First-principles data

Crystal & Functional & Remark & Energy of reaction with all species adsorbed separately [eV] \\
\hline
elementary step SiH$_3$OCH(CH$_2$N(CH$_3$)$_2$)(CH$_3$)* → SiH$_2$OCH(CH$_2$N(CH$_3$)$_2$)(CH$_3$)* + H* on the (111) surface of copper & optB88-vdW//rev-vdW-DF2 & not checked against measurements & -0.57 \\